Relaxed structures from a DFT study of Co on Ag's site at the 1/2⟨110⟩ edge dislocation in Ag (Fm-3m)

They can include metastable forms and reference structures, such as a clean host or a free molecule. Learned potentials proposed many of the starting structures, and made any amorphous part.

The defect in the dipole's cell (Ag743Co, net moment 1.6 μB), relaxed in PBEsol with the first 504 atoms held:
744
Lattice="44.7243 0 0 0.0742 28.0606 2.4825 0 0 9.93" pbc="T T T"
Ag 2.851 1.278 0.74
Ag 17.828 1.309 0.727
Ag 5.831 1.37 0.713
Ag 8.823 1.406 0.7
Ag 11.834 1.407 0.698
Ag 14.84 1.382 0.706
Ag 21.371 8.113 0.733
Ag 35.686 0.871 0.828
Ag 38.652 0.923 0.821
Ag 41.619 1.02 0.801
Ag 44.594 1.149 0.772
Ag 20.813 1.187 0.76
Ag 2.205 8.219 0.763
Ag 18.615 8.267 0.823
Ag 4.942 8.344 0.886
Ag 15.89 8.344 0.969
Ag 7.666 8.354 1.034
Ag 10.408 8.318 1.119
Ag 13.159 8.323 1.093
Ag 7.291 3.689 1.427
Ag 10.323 3.689 1.405
Ag 13.361 3.683 1.412
Ag 16.388 3.652 1.448
Ag 22.384 3.413 1.539
Ag 1.283 3.509 1.516
Ag 19.396 3.549 1.497
Ag 4.277 3.631 1.471
Ag 34.165 10.188 1.512
Ag 36.99 10.206 1.524
Ag 39.812 10.262 1.542
Ag 28.304 3.215 1.581
Ag 31.247 3.175 1.585
Ag 34.188 3.17 1.587
Ag 37.128 3.201 1.586
Ag 25.353 3.294 1.567
Ag 40.073 3.27 1.574
Ag 43.03 3.377 1.551
Ag 42.62 10.367 1.566
Ag 0.684 10.513 1.605
Ag 20.121 10.562 1.635
Ag 39.712 17.345 1.584
Ag 3.462 10.659 1.667
Ag 6.243 10.733 1.748
Ag 17.342 10.686 1.708
Ag 42.49 17.479 1.653
Ag 0.55 17.631 1.697
Ag 3.353 17.748 1.724
Ag 6.171 17.817 1.743
Ag 14.646 17.824 1.748
Ag 9.02 10.729 1.817
Ag 11.79 10.718 1.832
Ag 14.562 10.723 1.789
Ag 8.997 17.844 1.758
Ag 11.822 17.844 1.761
Ag 8.808 5.973 2.09
Ag 11.844 5.965 2.076
Ag 14.892 5.957 2.115
Ag 17.975 5.896 2.209
Ag 5.738 5.956 2.161
Ag 41.464 5.625 2.344
Ag 23.972 5.651 2.331
Ag 44.409 5.737 2.311
Ag 21.005 5.773 2.288
Ag 2.676 5.865 2.253
Ag 29.819 5.511 2.363
Ag 32.726 5.492 2.366
Ag 35.631 5.503 2.367
Ag 38.542 5.545 2.361
Ag 26.904 5.562 2.354
Ag 38.371 12.588 2.378
Ag 41.173 12.672 2.41
Ag 43.964 12.809 2.443
Ag 7.437 27.154 2.445
Ag 10.408 27.176 2.444
Ag 13.383 27.163 2.445
Ag 2.026 12.96 2.481
Ag 4.818 13.067 2.527
Ag 40.976 19.775 2.482
Ag 40.269 26.726 2.541
Ag 43.249 26.849 2.509
Ag 1.503 26.981 2.479
Ag 4.472 27.089 2.455
Ag 16.354 27.112 2.452
Ag 7.614 13.105 2.576
Ag 10.404 13.104 2.605
Ag 13.193 13.098 2.594
Ag 15.985 13.076 2.55
Ag 43.745 19.926 2.555
Ag 1.839 20.052 2.575
Ag 4.688 20.14 2.578
Ag 7.549 20.188 2.581
Ag 10.413 20.203 2.584
Ag 13.275 20.193 2.583
Ag 37.287 26.649 2.564
Ag 1.36 1.215 3.238
Ag 4.34 1.331 3.207
Ag 19.32 1.252 3.226
Ag 7.325 1.394 3.187
Ag 10.328 1.41 3.181
Ag 13.339 1.399 3.183
Ag 16.335 1.353 3.197
Ag 31.307 7.837 3.17
Ag 34.17 7.833 3.171
Ag 25.595 7.933 3.179
Ag 28.447 7.867 3.174
Ag 37.033 7.854 3.174
Ag 39.893 7.911 3.177
Ag 22.768 8.042 3.195
Ag 42.737 8.008 3.181
Ag 0.821 8.142 3.21
Ag 39.749 14.986 3.238
Ag 34.2 0.86 3.31
Ag 37.169 0.891 3.308
Ag 40.134 0.966 3.295
Ag 43.105 1.082 3.269
Ag 19.987 8.192 3.252
Ag 3.578 8.291 3.299
Ag 42.539 15.107 3.282
Ag 0.601 15.26 3.319
Ag 17.251 8.322 3.375
Ag 6.304 8.363 3.445
Ag 3.395 15.386 3.351
Ag 6.198 15.457 3.383
Ag 9.004 15.478 3.409
Ag 11.808 15.476 3.415
Ag 14.612 15.46 3.395
Ag 0.195 22.325 3.434
Ag 3.134 22.431 3.405
Ag 6.052 22.502 3.391
Ag 8.961 22.537 3.387
Ag 11.866 22.54 3.388
Ag 14.774 22.515 3.392
Ag 14.527 8.338 3.522
Ag 41.941 22.197 3.485
Ag 9.034 8.334 3.572
Ag 11.785 8.315 3.603
Ag 38.895 22.092 3.571
Ag 5.781 3.67 3.93
Ag 8.806 3.692 3.894
Ag 11.843 3.686 3.887
Ag 14.876 3.675 3.91
Ag 23.871 3.349 4.037
Ag 41.549 3.32 4.047
Ag 44.516 3.442 4.017
Ag 20.892 3.481 4.002
Ag 2.778 3.575 3.977
Ag 17.894 3.609 3.955
Ag 35.578 10.193 3.999
Ag 38.402 10.228 4.015
Ag 41.218 10.309 4.035
Ag 26.83 3.249 4.058
Ag 29.776 3.19 4.066
Ag 32.718 3.168 4.068
Ag 35.658 3.181 4.069
Ag 38.599 3.23 4.064
Ag 44.016 10.436 4.065
Ag 2.073 10.59 4.115
Ag 41.101 17.405 4.104
Ag 18.733 10.634 4.151
Ag 4.852 10.708 4.189
Ag 15.952 10.715 4.233
Ag 43.88 17.557 4.16
Ag 1.949 17.695 4.195
Ag 4.76 17.789 4.216
Ag 7.584 17.835 4.234
Ag 10.41 17.846 4.244
Ag 13.234 17.837 4.239
Ag 43.327 24.556 4.23
Ag 1.575 24.684 4.197
Ag 4.529 24.784 4.176
Ag 7.472 24.844 4.168
Ag 16.298 24.805 4.175
Ag 10.412 24.866 4.168
Ag 13.353 24.854 4.169
Ag 7.633 10.738 4.27
Ag 10.406 10.721 4.314
Ag 13.175 10.72 4.3
Ag 40.337 24.427 4.273
Ag 16.433 5.937 4.64
Ag 7.278 5.972 4.6
Ag 10.327 5.968 4.559
Ag 13.363 5.963 4.571
Ag 19.499 5.839 4.736
Ag 4.199 5.92 4.693
Ag 28.363 5.532 4.842
Ag 31.273 5.498 4.847
Ag 34.178 5.494 4.849
Ag 37.086 5.52 4.848
Ag 25.441 5.602 4.827
Ag 40.001 5.581 4.837
Ag 22.495 5.708 4.795
Ag 42.932 5.678 4.812
Ag 1.173 5.801 4.769
Ag 36.968 12.568 4.845
Ag 39.773 12.623 4.877
Ag 42.57 12.736 4.909
Ag 0.633 12.886 4.944
Ag 39.609 19.711 4.902
Ag 2.988 27.04 4.948
Ag 5.954 27.127 4.931
Ag 14.869 27.143 4.93
Ag 17.839 27.069 4.942
Ag 8.922 27.17 4.926
Ag 11.896 27.174 4.927
Ag 3.421 13.022 4.986
Ag 17.383 13.045 5.007
Ag 6.216 13.094 5.035
Ag 42.354 19.851 5.01
Ag 38.779 26.68 5.037
Ag 41.759 26.784 5.008
Ag 44.739 26.916 4.976
Ag 9.01 13.107 5.078
Ag 11.798 13.101 5.087
Ag 14.588 13.092 5.058
Ag 0.425 19.994 5.052
Ag 3.261 20.101 5.06
Ag 6.118 20.168 5.062
Ag 8.981 20.199 5.065
Ag 11.844 20.201 5.067
Ag 14.705 20.178 5.064
Ag 44.594 1.149 5.736
Ag 20.813 1.187 5.725
Ag 2.851 1.278 5.705
Ag 17.828 1.309 5.692
Ag 5.831 1.37 5.678
Ag 8.823 1.406 5.665
Ag 11.834 1.407 5.663
Ag 14.84 1.382 5.671
Ag 29.877 7.848 5.654
Ag 32.739 7.832 5.652
Ag 35.602 7.84 5.655
Ag 27.019 7.895 5.659
Ag 38.464 7.878 5.658
Ag 24.177 7.982 5.667
Ag 41.318 7.954 5.66
Ag 21.371 8.113 5.698
Ag 44.147 8.07 5.673
Ag 2.206 8.219 5.728
Ag 38.352 14.95 5.695
Ag 41.145 15.039 5.744
Ag 35.686 0.87 5.793
Ag 38.651 0.923 5.786
Ag 41.619 1.02 5.766
Ag 18.615 8.267 5.788
Ag 43.932 15.184 5.784
Ag 1.997 15.329 5.818
Ag 4.796 15.429 5.849
Ag 4.942 8.344 5.851
Ag 15.89 8.344 5.934
Ag 16.013 15.44 5.86
Ag 7.601 15.472 5.88
Ag 10.407 15.479 5.898
Ag 13.21 15.471 5.89
Ag 43.437 22.262 5.939
Ag 1.668 22.382 5.9
Ag 4.594 22.471 5.879
Ag 7.507 22.523 5.871
Ag 10.414 22.542 5.87
Ag 13.32 22.531 5.872
Ag 7.666 8.354 5.999
Ag 40.428 22.137 6.005
Ag 10.408 8.318 6.084
Ag 13.159 8.323 6.058
Ag 4.277 3.631 6.436
Ag 7.291 3.689 6.392
Ag 10.324 3.689 6.37
Ag 13.361 3.683 6.378
Ag 16.388 3.652 6.413
Ag 28.304 3.215 6.546
Ag 25.353 3.294 6.532
Ag 40.073 3.27 6.54
Ag 22.384 3.413 6.504
Ag 43.03 3.377 6.516
Ag 1.283 3.509 6.481
Ag 19.396 3.549 6.462
Ag 34.165 10.188 6.477
Ag 36.99 10.206 6.489
Ag 39.812 10.262 6.507
Ag 42.62 10.367 6.531
Ag 39.712 17.345 6.549
Ag 31.247 3.175 6.55
Ag 34.188 3.17 6.552
Ag 37.128 3.201 6.55
Ag 0.684 10.512 6.57
Ag 20.121 10.562 6.6
Ag 3.462 10.659 6.632
Ag 42.49 17.479 6.618
Ag 8.942 24.859 6.65
Ag 6.243 10.733 6.713
Ag 17.343 10.687 6.673
Ag 0.55 17.631 6.662
Ag 3.353 17.748 6.689
Ag 6.171 17.817 6.708
Ag 8.997 17.844 6.723
Ag 11.822 17.844 6.725
Ag 14.646 17.824 6.713
Ag 41.834 24.489 6.733
Ag 0.092 24.622 6.695
Ag 3.054 24.738 6.667
Ag 6.001 24.819 6.653
Ag 14.825 24.834 6.654
Ag 11.883 24.864 6.651
Ag 9.02 10.73 6.781
Ag 11.79 10.718 6.797
Ag 14.563 10.723 6.754
Ag 38.835 24.379 6.779
Ag 11.843 5.965 7.041
Ag 5.738 5.956 7.126
Ag 8.807 5.973 7.055
Ag 14.893 5.957 7.08
Ag 2.676 5.865 7.218
Ag 17.974 5.896 7.174
Ag 29.819 5.511 7.328
Ag 32.726 5.492 7.331
Ag 35.631 5.503 7.332
Ag 38.542 5.546 7.326
Ag 26.904 5.562 7.319
Ag 41.464 5.625 7.309
Ag 23.972 5.651 7.296
Ag 44.409 5.737 7.276
Ag 21.005 5.773 7.252
Ag 38.371 12.589 7.343
Ag 41.173 12.673 7.375
Ag 43.964 12.809 7.408
Ag 2.026 12.96 7.446
Ag 40.976 19.775 7.447
Ag 1.503 26.981 7.444
Ag 4.472 27.089 7.42
Ag 16.354 27.112 7.416
Ag 7.437 27.154 7.41
Ag 10.408 27.176 7.409
Ag 13.383 27.163 7.411
Ag 4.818 13.067 7.492
Ag 7.614 13.105 7.541
Ag 15.985 13.076 7.515
Ag 43.745 19.926 7.52
Ag 1.839 20.052 7.54
Ag 4.688 20.14 7.543
Ag 7.549 20.188 7.546
Ag 10.413 20.203 7.549
Ag 13.275 20.193 7.548
Ag 37.287 26.649 7.529
Ag 40.269 26.726 7.506
Ag 43.249 26.849 7.474
Ag 10.404 13.104 7.57
Ag 13.192 13.098 7.559
Ag 10.327 1.41 8.146
Ag 13.339 1.398 8.148
Ag 31.307 7.837 8.135
Ag 34.17 7.833 8.136
Ag 25.595 7.933 8.144
Ag 28.447 7.867 8.139
Ag 37.033 7.854 8.139
Ag 39.893 7.911 8.141
Ag 42.737 8.008 8.146
Ag 43.105 1.082 8.234
Ag 1.36 1.215 8.203
Ag 4.34 1.331 8.172
Ag 19.32 1.252 8.191
Ag 7.325 1.394 8.152
Ag 16.335 1.353 8.162
Ag 22.768 8.043 8.16
Ag 0.821 8.142 8.175
Ag 19.987 8.192 8.217
Ag 39.749 14.986 8.203
Ag 42.539 15.107 8.247
Ag 34.2 0.86 8.275
Ag 37.169 0.891 8.273
Ag 40.134 0.966 8.26
Ag 3.578 8.291 8.264
Ag 17.251 8.322 8.34
Ag 0.601 15.26 8.284
Ag 3.395 15.386 8.316
Ag 6.198 15.457 8.348
Ag 6.304 8.363 8.41
Ag 9.004 15.478 8.374
Ag 11.808 15.476 8.38
Ag 14.612 15.46 8.36
Ag 41.941 22.198 8.45
Ag 0.196 22.325 8.399
Ag 3.134 22.43 8.37
Ag 6.052 22.502 8.356
Ag 8.961 22.537 8.352
Ag 11.866 22.54 8.353
Ag 14.774 22.515 8.357
Ag 9.034 8.333 8.537
Ag 14.527 8.338 8.487
Ag 38.895 22.092 8.536
Ag 11.785 8.315 8.568
Ag 2.778 3.575 8.942
Ag 17.894 3.609 8.92
Ag 5.782 3.67 8.895
Ag 8.805 3.692 8.86
Ag 11.843 3.686 8.852
Ag 14.877 3.675 8.874
Ag 26.83 3.249 9.023
Ag 29.776 3.19 9.031
Ag 32.718 3.168 9.033
Ag 35.658 3.181 9.034
Ag 38.599 3.23 9.029
Ag 23.871 3.349 9.002
Ag 41.55 3.319 9.012
Ag 44.516 3.442 8.982
Ag 20.893 3.481 8.967
Ag 35.578 10.193 8.964
Ag 38.402 10.228 8.98
Ag 41.218 10.309 9
Ag 44.016 10.436 9.03
Ag 2.073 10.59 9.08
Ag 18.732 10.634 9.116
Ag 41.101 17.405 9.068
Ag 43.88 17.557 9.124
Ag 4.529 24.783 9.141
Ag 7.472 24.844 9.133
Ag 16.298 24.805 9.14
Ag 10.413 24.866 9.133
Ag 13.353 24.854 9.134
Ag 4.852 10.708 9.154
Ag 7.633 10.737 9.235
Ag 15.952 10.715 9.198
Ag 1.949 17.695 9.159
Ag 4.761 17.789 9.18
Ag 7.584 17.835 9.198
Ag 10.41 17.847 9.208
Ag 13.234 17.837 9.203
Ag 40.337 24.427 9.238
Ag 43.327 24.556 9.195
Ag 1.575 24.684 9.162
Ag 10.405 10.721 9.279
Ag 13.175 10.721 9.265
Ag 10.328 5.968 9.524
Ag 13.363 5.963 9.535
Ag 16.434 5.937 9.606
Ag 7.278 5.973 9.566
Ag 1.173 5.801 9.734
Ag 19.5 5.839 9.701
Ag 4.199 5.92 9.658
Ag 28.363 5.532 9.807
Ag 31.273 5.498 9.812
Ag 34.178 5.494 9.814
Ag 37.086 5.52 9.813
Ag 25.441 5.602 9.792
Ag 40.001 5.581 9.802
Ag 22.495 5.708 9.76
Ag 42.932 5.678 9.777
Ag 36.968 12.568 9.81
Ag 39.773 12.623 9.842
Ag 42.57 12.736 9.874
Ag 0.633 12.886 9.909
Ag 39.609 19.711 9.866
Ag 44.739 26.916 9.94
Ag 2.988 27.04 9.912
Ag 5.954 27.127 9.895
Ag 14.869 27.143 9.894
Ag 17.839 27.069 9.906
Ag 8.921 27.17 9.89
Ag 11.896 27.174 9.892
Ag 3.421 13.022 9.951
Ag 17.383 13.045 9.972
Ag 6.216 13.094 10
Ag 9.01 13.106 10.043
Ag 14.588 13.092 10.023
Ag 42.354 19.851 9.974
Ag 0.425 19.994 10.016
Ag 3.261 20.101 10.024
Ag 6.118 20.168 10.026
Ag 8.981 20.199 10.029
Ag 11.844 20.201 10.031
Ag 14.705 20.178 10.028
Ag 38.779 26.68 10.001
Ag 41.759 26.784 9.972
Ag 11.798 13.101 10.052
Ag 29.877 7.848 10.619
Ag 32.739 7.832 10.617
Ag 35.602 7.84 10.62
Ag 27.019 7.895 10.624
Ag 38.464 7.878 10.623
Ag 24.177 7.982 10.632
Ag 41.318 7.954 10.625
Ag 44.147 8.07 10.638
Ag 38.352 14.95 10.66
Ag 41.145 15.039 10.708
Ag 43.932 15.184 10.748
Ag 1.997 15.329 10.782
Ag 4.796 15.429 10.813
Ag 16.014 15.439 10.824
Ag 7.601 15.472 10.844
Ag 4.595 22.471 10.843
Ag 7.507 22.523 10.835
Ag 10.414 22.542 10.834
Ag 13.32 22.531 10.836
Ag 10.406 15.479 10.862
Ag 13.21 15.471 10.854
Ag 43.437 22.262 10.903
Ag 1.668 22.382 10.864
Ag 40.428 22.137 10.969
Ag 3.054 24.739 11.631
Ag 6.002 24.819 11.617
Ag 14.825 24.834 11.618
Ag 8.943 24.859 11.614
Ag 11.883 24.864 11.615
Ag 38.835 24.379 11.743
Ag 41.834 24.489 11.697
Ag 0.092 24.622 11.659
Ag 26.769 0.939 0.817
Ag 29.735 0.876 0.826
Ag 32.709 0.856 0.826
Ag 23.798 1.048 0.792
Ag 28.517 10.225 1.528
Ag 31.339 10.195 1.513
Ag 25.703 10.292 1.552
Ag 22.904 10.409 1.585
Ag 25.851 17.412 1.594
Ag 23.071 17.529 1.661
Ag 20.281 17.67 1.703
Ag 17.47 17.77 1.729
Ag 32.747 19.722 2.143
Ag 29.961 19.72 2.202
Ag 35.509 19.691 2.203
Ag 32.761 12.558 2.337
Ag 35.565 12.558 2.349
Ag 38.243 19.675 2.344
Ag 27.155 12.619 2.384
Ag 29.957 12.576 2.351
Ag 24.357 12.714 2.421
Co 27.318 19.646 2.353
Ag 21.567 12.855 2.458
Ag 18.78 12.997 2.5
Ag 24.664 19.822 2.495
Ag 25.297 26.741 2.534
Ag 22.306 26.885 2.5
Ag 19.325 27.015 2.47
Ag 21.842 19.964 2.56
Ag 18.999 20.08 2.576
Ag 16.14 20.155 2.579
Ag 31.266 26.621 2.569
Ag 34.284 26.623 2.57
Ag 28.273 26.652 2.561
Ag 31.373 14.938 3.15
Ag 34.161 14.93 3.152
Ag 36.953 14.933 3.187
Ag 25.789 15.026 3.241
Ag 28.581 14.962 3.187
Ag 28.251 0.903 3.306
Ag 31.221 0.862 3.309
Ag 25.283 0.99 3.288
Ag 22.307 1.115 3.258
Ag 22.998 15.148 3.288
Ag 20.212 15.299 3.327
Ag 17.416 15.407 3.361
Ag 20.632 22.355 3.425
Ag 17.694 22.453 3.401
Ag 26.668 22.015 3.526
Ag 23.606 22.222 3.472
Ag 29.742 22.082 3.651
Ag 32.776 22.07 3.676
Ag 35.816 22.06 3.652
Ag 30.002 17.316 3.947
Ag 32.769 17.319 3.916
Ag 35.541 17.301 3.948
Ag 29.927 10.206 4.001
Ag 32.752 10.188 3.993
Ag 24.301 10.344 4.049
Ag 27.108 10.252 4.021
Ag 38.321 17.31 4.024
Ag 27.225 17.364 4
Ag 21.511 10.483 4.09
Ag 24.443 17.436 4.108
Ag 21.669 17.598 4.166
Ag 18.873 17.724 4.199
Ag 16.058 17.802 4.221
Ag 22.229 24.586 4.218
Ag 19.254 24.714 4.19
Ag 28.209 24.346 4.31
Ag 31.254 24.35 4.344
Ag 34.297 24.344 4.344
Ag 25.236 24.425 4.255
Ag 37.327 24.351 4.318
Ag 31.381 19.722 4.63
Ag 34.139 19.711 4.641
Ag 28.635 19.709 4.686
Ag 28.556 12.589 4.848
Ag 31.36 12.561 4.823
Ag 34.163 12.555 4.823
Ag 36.88 19.673 4.75
Ag 25.754 12.656 4.884
Ag 22.96 12.776 4.922
Ag 25.957 19.716 4.902
Ag 20.175 12.931 4.962
Ag 23.216 19.886 5.018
Ag 26.78 26.692 5.033
Ag 23.806 26.807 4.994
Ag 20.817 26.95 4.965
Ag 20.413 20.026 5.053
Ag 17.568 20.122 5.06
Ag 29.763 26.633 5.05
Ag 32.779 26.624 5.054
Ag 35.79 26.632 5.051
Ag 29.979 14.941 5.647
Ag 32.768 14.933 5.628
Ag 35.557 14.928 5.648
Ag 27.185 14.982 5.691
Ag 24.392 15.072 5.748
Ag 26.768 0.941 5.784
Ag 29.736 0.878 5.791
Ag 32.71 0.857 5.791
Ag 23.795 1.052 5.758
Ag 21.607 15.228 5.792
Ag 18.815 15.361 5.827
Ag 22.112 22.294 5.927
Ag 19.158 22.409 5.894
Ag 16.232 22.488 5.877
Ag 25.13 22.151 5.985
Ag 28.195 22.075 6.094
Ag 37.352 22.066 6.1
Ag 31.259 22.072 6.157
Ag 34.293 22.064 6.153
Ag 28.611 17.322 6.449
Ag 31.386 17.316 6.405
Ag 34.156 17.31 6.408
Ag 28.517 10.222 6.492
Ag 31.339 10.193 6.478
Ag 25.702 10.29 6.517
Ag 36.93 17.297 6.466
Ag 25.834 17.371 6.548
Ag 22.903 10.407 6.551
Ag 23.062 17.521 6.626
Ag 20.275 17.668 6.668
Ag 17.468 17.769 6.694
Ag 23.726 24.515 6.714
Ag 20.738 24.655 6.684
Ag 17.774 24.764 6.663
Ag 29.733 24.345 6.816
Ag 32.778 24.347 6.831
Ag 35.814 24.342 6.817
Ag 26.718 24.393 6.777
Ag 30.018 19.703 7.144
Ag 32.766 19.72 7.105
Ag 35.516 19.691 7.169
Ag 27.154 12.613 7.347
Ag 29.957 12.57 7.316
Ag 32.76 12.557 7.302
Ag 35.565 12.558 7.315
Ag 27.31 19.693 7.317
Ag 38.244 19.675 7.31
Ag 24.356 12.708 7.386
Ag 21.569 12.857 7.424
Ag 19.327 27.014 7.434
Ag 18.781 12.998 7.466
Ag 24.596 19.809 7.476
Ag 21.821 19.964 7.527
Ag 18.993 20.08 7.541
Ag 16.139 20.155 7.545
Ag 31.27 26.625 7.535
Ag 34.287 26.625 7.537
Ag 28.272 26.659 7.529
Ag 25.29 26.752 7.5
Ag 22.31 26.882 7.461
Ag 31.373 14.933 8.116
Ag 34.16 14.929 8.116
Ag 28.581 14.951 8.149
Ag 22.305 1.119 8.225
Ag 36.953 14.933 8.153
Ag 25.788 15.014 8.206
Ag 28.252 0.902 8.271
Ag 31.222 0.861 8.274
Ag 25.285 0.989 8.255
Ag 23.002 15.152 8.257
Ag 20.215 15.302 8.293
Ag 17.417 15.408 8.326
Ag 23.601 22.234 8.432
Ag 20.629 22.358 8.39
Ag 17.692 22.454 8.366
Ag 26.636 22.107 8.523
Ag 29.718 22.056 8.623
Ag 32.775 22.067 8.642
Ag 35.816 22.06 8.618
Ag 29.999 17.307 8.904
Ag 32.769 17.316 8.882
Ag 35.54 17.301 8.914
Ag 29.927 10.206 8.966
Ag 32.752 10.19 8.958
Ag 24.301 10.344 9.015
Ag 27.108 10.251 8.987
Ag 27.223 17.328 8.983
Ag 38.32 17.31 8.99
Ag 21.511 10.485 9.055
Ag 24.455 17.45 9.079
Ag 21.675 17.602 9.133
Ag 18.876 17.726 9.165
Ag 16.059 17.802 9.187
Ag 25.213 24.458 9.229
Ag 22.225 24.592 9.182
Ag 19.252 24.716 9.155
Ag 28.222 24.346 9.286
Ag 31.251 24.34 9.307
Ag 34.296 24.343 9.311
Ag 37.327 24.351 9.283
Ag 31.389 19.714 9.601
Ag 34.141 19.71 9.608
Ag 28.663 19.66 9.729
Ag 36.881 19.674 9.717
Ag 28.555 12.591 9.814
Ag 31.358 12.564 9.79
Ag 34.162 12.557 9.788
Ag 25.755 12.658 9.851
Ag 22.963 12.782 9.888
Ag 20.176 12.933 9.926
Ag 25.99 19.75 9.938
Ag 20.816 26.953 9.93
Ag 23.228 19.896 9.993
Ag 20.418 20.029 10.02
Ag 17.57 20.122 10.026
Ag 29.768 26.633 10.014
Ag 32.777 26.622 10.019
Ag 35.789 26.631 10.017
Ag 26.783 26.692 10
Ag 23.797 26.819 9.965
Ag 32.763 14.937 10.595
Ag 35.554 14.929 10.613
Ag 29.973 14.952 10.615
Ag 27.185 14.987 10.664
Ag 24.398 15.089 10.717
Ag 21.61 15.231 10.757
Ag 18.817 15.363 10.792
Ag 16.231 22.488 10.842
Ag 22.107 22.301 10.892
Ag 19.157 22.41 10.859
Ag 25.101 22.177 10.952
Ag 28.151 21.995 11.081
Ag 31.253 22.063 11.115
Ag 34.29 22.063 11.119
Ag 37.352 22.067 11.066
Ag 31.372 17.329 11.372
Ag 34.147 17.313 11.374
Ag 36.927 17.297 11.43
Ag 28.596 17.353 11.438
Ag 17.773 24.765 11.628
Ag 26.727 24.372 11.738
Ag 23.715 24.524 11.69
Ag 20.734 24.658 11.65
Ag 29.721 24.329 11.77
Ag 32.77 24.343 11.794
Ag 35.813 24.342 11.782
